Simulation summary

YRuIn3 in Pm-3m, Co substituting for Ru, 1 in 6 by r²SCAN+rVV10 => electronic density of states near the Fermi level (within about 0.4 eV) 0.435 states/eV per atom
Bi3Ga3Zr10 in P-62m, neutral antisite Ga on the Zr sublattice (next to 3 Bi, 2 Ga and 10 Zr), 32-atom supercell by r2SCAN => electronic density of states near the Fermi level (within about 0.4 eV) 0.627 states/eV per atom
WTa3C4 in C2/m by r2SCAN => a-axis lattice constant 5.436 Å, unit-cell edge length b 3.139 Å, lattice constant c 10.39 Å, theoretical density 14.73 g cm⁻³, ⟨dNN⟩ 2.211 Å, average nearest-neighbor distance around Ta (CN = 6) 2.225 Å
AgPt2S4 in I4_1/amd, Br dopant on a S site, 1 out of 16 by HSE06 => electronic density of states near the Fermi level (within about 0.4 eV) 0.265 states/eV per atom